compound, symmetry, system, theory, remark, result
Sc2GeTe4, "P-1, #2", "(001) face, thickness t = 12.8 Å", r²SCAN, -, average distance from each atom to its closest neighbor 2.770 angstrom; film thickness (nucleus to nucleus) 12.60 angstrom; closest atom–atom distance 2.659 angstrom
InPd2Th2, "P4/mbm, #127", "(100) face, thickness t = 11.7 Å", r²SCAN, -, average distance from each atom to its closest neighbor 2.899 angstrom; film thickness (nucleus to nucleus) 10.14 angstrom; closest atom–atom distance 2.799 angstrom
AlPdGd, -, "(10-10) surface slab, around 12 angstroms thick, outermost gadolinium swapped out for lutetium", GGA-PBEsol, -, average distance from each atom to its closest neighbor 2.706 angstrom; z_max − z_min of the atomic positions 10.68 angstrom; substituent–host NN distance in the slab 2.713 angstrom
GaRuSr, "P4/nmm, #129", "(101) face, thickness t = 11.3 Å", r²SCAN, -, average distance from each atom to its closest neighbor 2.644 angstrom; film thickness (nucleus to nucleus) 10.43 angstrom; closest atom–atom distance 2.428 angstrom
CuBa2N2, "I4/mmm, #139", "(100) face, thickness t = 4.0 Å", r²SCAN, -, average distance from each atom to its closest neighbor 2.079 angstrom; film thickness (nucleus to nucleus) 2.852 angstrom; closest atom–atom distance 1.794 angstrom
orthorhombic ZrCaO3, "Pnma, #62", "(001) face, thickness t = 11.1 Å", HSE, -, average distance from each atom to its closest neighbor 2.085 angstrom; film thickness (nucleus to nucleus) 10.03 angstrom; closest atom–atom distance 1.927 angstrom
InAgPd2Sc4, "R-3m, #166", "(10-10) face, thickness t = 4.1 Å", r²SCAN, -, average distance from each atom to its closest neighbor 2.729 angstrom; film thickness (nucleus to nucleus) 3.289 angstrom; closest atom–atom distance 2.493 angstrom
AlAg3, "C2/c, #15", "(001) face, thickness t = 7.0 Å", r²SCAN, -, average distance from each atom to its closest neighbor 2.782 angstrom; film thickness (nucleus to nucleus) 4.964 angstrom; closest atom–atom distance 2.737 angstrom
WB2, "R-3m, #166", "(11-20) face, thickness t = 6.0 Å", r²SCAN, -, average distance from each atom to its closest neighbor 1.880 angstrom; film thickness (nucleus to nucleus) 4.667 angstrom; closest atom–atom distance 1.651 angstrom
ZrNb3CN3, P3m1, "(11-20) surface, 6.1 Å film", r²SCAN, -, average distance from each atom to its closest neighbor 2.085 angstrom; film thickness (nucleus to nucleus) 4.625 angstrom; closest atom–atom distance 1.978 angstrom
VScO3, "R-3, #148", "(11-20) face, thickness t = 5.1 Å", r²SCAN, -, average distance from each atom to its closest neighbor 1.924 angstrom; film thickness (nucleus to nucleus) 4.327 angstrom; closest atom–atom distance 1.747 angstrom
AlCuPt, -, "(110) surface slab, around 8 angstroms thick, outermost copper swapped out for nickel", GGA-PBEsol, -, average distance from each atom to its closest neighbor 2.438 angstrom; z_max − z_min of the atomic positions 6.198 angstrom; substituent–host NN distance in the slab 2.404 angstrom
Fe5Co, P-3m1, "(11-20) surface, 4.0 Å film", GGA-PBEsol, -, average distance from each atom to its closest neighbor 2.356 angstrom; film thickness (nucleus to nucleus) 1.980 angstrom; closest atom–atom distance 2.325 angstrom
Hf6AgSb2, P-62m, "(10-10) surface, 6.7 Å film", r²SCAN, -, average distance from each atom to its closest neighbor 2.877 angstrom; film thickness (nucleus to nucleus) 4.805 angstrom; closest atom–atom distance 2.749 angstrom
WNbS3Se, "Pm, #6", "freestanding sheet, 2L", r²SCAN+D3(BJ), -, average distance from each atom to its closest neighbor 2.436 angstrom; z_max − z_min of the atomic positions 9.424 angstrom; average interlayer spacing 6.168 angstrom
Tl6SePo2, "C2/m, #12", "(100) face, thickness t = 8.9 Å", GGA-PBEsol, -, average distance from each atom to its closest neighbor 3.069 angstrom; film thickness (nucleus to nucleus) 6.428 angstrom; closest atom–atom distance 2.962 angstrom
Sc2PBi, "P63/mmc, #194", "(11-20) face, thickness t = 3.8 Å", r²SCAN, -, average distance from each atom to its closest neighbor 2.639 angstrom; film thickness (nucleus to nucleus) 3.176 angstrom; closest atom–atom distance 2.542 angstrom
Pd7Sc3, "C2/m, #12", "(100) face, thickness t = 7.0 Å", r²SCAN, -, average distance from each atom to its closest neighbor 2.666 angstrom; film thickness (nucleus to nucleus) 5.341 angstrom; closest atom–atom distance 2.612 angstrom
NbAu2Ag, R3m, "(11-20) surface, 5.8 Å film", r²SCAN, -, average distance from each atom to its closest neighbor 2.711 angstrom; film thickness (nucleus to nucleus) 4.293 angstrom; closest atom–atom distance 2.584 angstrom
CuNi3Ti2, "P-3m1, #164", "(11-20) face, thickness t = 4.1 Å", r²SCAN, -, average distance from each atom to its closest neighbor 2.350 angstrom; film thickness (nucleus to nucleus) 2.109 angstrom; closest atom–atom distance 2.300 angstrom
Al5Mn2V, "I4/mmm, #139", "(100) face, thickness t = 3.8 Å", GGA-PBEsol, doubtful, average distance from each atom to its closest neighbor 2.528 angstrom; film thickness (nucleus to nucleus) 2.223 angstrom; closest atom–atom distance 2.492 angstrom
Al5CoRu4, "P4/mmm, #123", "(110) face, thickness t = 4.2 Å", r²SCAN, -, average distance from each atom to its closest neighbor 2.502 angstrom; film thickness (nucleus to nucleus) 2.277 angstrom; closest atom–atom distance 2.424 angstrom
Ni4Co3Mo, "I4/mmm, #139", "(100) face, thickness t = 8.7 Å", r²SCAN, -, average distance from each atom to its closest neighbor 2.439 angstrom; film thickness (nucleus to nucleus) 7.325 angstrom; closest atom–atom distance 2.402 angstrom
La3PSe2, C2/m, "(010) surface, 12.7 Å film", r²SCAN, -, average distance from each atom to its closest neighbor 2.964 angstrom; film thickness (nucleus to nucleus) 10.77 angstrom; closest atom–atom distance 2.911 angstrom